Simulation summary

Q: What does DFT (r2SCAN) give for Ge substituting for Sb (site 2 of 2) in Y5ScSb6 [C2/m] (1 in 18)?
A: The density of states within about 0.4 eV of the Fermi level is 0.160 states/eV per atom.

Q: What does WC give for orthorhombic SrPtIn4 [Cmcm, no. 63]?
A: The density of states within about 0.4 eV of the Fermi level is 0.380 states/eV per atom.

Q: What does hybrid DFT (HSE06) give for neutral xenon in an interstitial position in tetragonal Ca2IrAgC [P4/mmm, no. 123] (30-atom cell)?
A: The density of states within about 0.4 eV of the Fermi level is 0.266 states/eV per atom.

Task: estimate the DFT (PBEsol) result for a neutral C vacancy (site 7 of 8) in Hf5Ti3C8 [P1] (48-atom cell).
Answer: density of states within about 0.4 eV of the Fermi level 0.199 states/eV per atom